DFT results

compound	space group	system	functional	remark	result
(010) Co1 S4 Zr2 surface	Cm	t$_{film}$ = 7.2 Å	PBEsol+DMFT	-	largest lasting moment of a d shell in the paramagnet 1.711 μB; largest instantaneous moment of a d shell 1.882 μB
L12 CrPt$_3$	Pm-3m	-	PBEsol+DMFT	-	largest lasting moment of a d shell in the paramagnet 3.508 μB; largest instantaneous moment of a d shell 3.756 μB
Mo1 Ni1 P1	P-62m	-	PBEsol+DMFT	-	largest lasting moment of a d shell in the paramagnet 0.156 μB; largest instantaneous moment of a d shell 1.754 μB; mass enhancement of the quasiparticles 1.182
Fe4 Sc1 Si2	P4$_2$/mnm	neutral Vac$_{Sc}$ center, 28-atom supercell	PBEsol+DMFT	-	largest lasting moment of a d shell in the paramagnet 0.782 μB; largest instantaneous moment of a d shell 1.898 μB
perovskite strontium ferrate(IV)	-	Mn$_{Fe}$ center, substitution level 1/8	PBEsol+DMFT	-	largest lasting moment of a d shell in the paramagnet 3.985 μB; largest instantaneous moment of a d shell 4.112 μB
B4 Fe7 Pd1	Imma	middle one of the dopant pairs	PBEsol+DMFT	-	largest lasting moment of a d shell in the paramagnet 1.497 μB; largest instantaneous moment of a d shell 2.203 μB
CoVO4	C2/m	-	PBEsol+DMFT	-	largest lasting moment of a d shell in the paramagnet 0.336 μB; largest instantaneous moment of a d shell 1.440 μB
Co8 Mo1 Nb1 W2	P-4m2	-	PBEsol+DMFT	-	largest lasting moment of a d shell in the paramagnet 0.361 μB; largest instantaneous moment of a d shell 1.794 μB
VCrPt6	P4/mmm	-	PBEsol+DMFT	-	largest lasting moment of a d shell in the paramagnet 3.756 μB; largest instantaneous moment of a d shell 3.942 μB
trimanganese silicide (Mn$_3$Si)	Pmmn	(001) slab, t$_{film}$ = 4.2 Å	PBEsol+DMFT	doubtful: the cells may differ in a second way, such as a distortion that only some of them made, so their differences needn't come from the stated change	largest lasting moment of a d shell in the paramagnet 2.702 μB; largest instantaneous moment of a d shell 3.107 μB
Ag1 Cd1 La1 P2	P3m1	Ni$_{Ag}$ center, substitution level 1/9	PBEsol+DMFT	-	largest lasting moment of a d shell in the paramagnet 0.769 μB; largest instantaneous moment of a d shell 1.076 μB
molybdenum trichloride oxide (MoOCl$_3$)	C2	-	PBEsol+DMFT	-	largest lasting moment of a d shell in the paramagnet 0.869 μB; largest instantaneous moment of a d shell 1.714 μB
Nb1 Ru2 Zr1	Fm-3m	-	PBEsol+DMFT	-	largest lasting moment of a d shell in the paramagnet 0.158 μB; largest instantaneous moment of a d shell 1.731 μB; mass enhancement of the quasiparticles 1.176
hexagonal silver nickel oxide	P6$_3$/mmc	neutral Vac$_{O}$ center, 32-atom supercell	PBEsol+DMFT	doubtful: the cells may differ in a second way, such as a distortion that only some of them made, so their differences needn't come from the stated change	largest lasting moment of a d shell in the paramagnet 1.786 μB; largest instantaneous moment of a d shell 1.850 μB
Mo1 N2 Zn1	P6$_3$mc	neutral Vac$_{Mo}$ center, 32-atom supercell	PBEsol+DMFT	-	largest lasting moment of a d shell in the paramagnet 0.066 μB; largest instantaneous moment of a d shell 1.657 μB
LiFePb2O6	R3	-	PBEsol+DMFT	-	largest lasting moment of a d shell in the paramagnet 4.666 μB; largest instantaneous moment of a d shell 4.698 μB
Mg3 O4 V1	Pm-3m	neutral Va$_{O}$ center (next to 6 Mg), 32-atom supercell	PBEsol+DMFT	-	largest lasting moment of a d shell in the paramagnet 2.912 μB; largest instantaneous moment of a d shell 2.989 μB
VNi8	I4/mmm	(101) surface, 9.4 Å film	PBEsol+DMFT	-	largest lasting moment of a d shell in the paramagnet 0.438 μB; largest instantaneous moment of a d shell 1.998 μB; mass enhancement of the quasiparticles 2.085
Co1 O4 Sn1 Zn1	Imma	neutral Co$_{i}$ center, 28-atom supercell	PBEsol+DMFT	-	largest lasting moment of a d shell in the paramagnet 2.870 μB; largest instantaneous moment of a d shell 2.896 μB
HfZrFe4	F-43m	neutral Hf vacancy, 24-atom cell	PBEsol+DMFT	-	largest lasting moment of a d shell in the paramagnet 1.200 μB; largest instantaneous moment of a d shell 2.128 μB
Cr2 N2 Ti1 W1	P4mm	-	PBEsol+DMFT	-	largest lasting moment of a d shell in the paramagnet 0.268 μB; largest instantaneous moment of a d shell 1.983 μB
(110) Co1 Ga5 Rh4 surface	P4/mmm	t$_{film}$ = 4.2 Å	PBEsol+DMFT	-	largest lasting moment of a d shell in the paramagnet 0.870 μB; largest instantaneous moment of a d shell 1.572 μB; mass enhancement of the quasiparticles 1.795
B2 nickel monoaluminide	-	Sb$_{Al}$ center, substitution level 1/16	PBEsol+DMFT	-	largest lasting moment of a d shell in the paramagnet 0.044 μB; largest instantaneous moment of a d shell 0.931 μB
As1 Pd1 Rh1	-	(100)-oriented film, thickness ≈ 8 Å, indices referred to the ordered cell	PBEsol+DMFT	-	largest lasting moment of a d shell in the paramagnet 0.079 μB; largest instantaneous moment of a d shell 1.209 μB; mass enhancement of the quasiparticles 1.132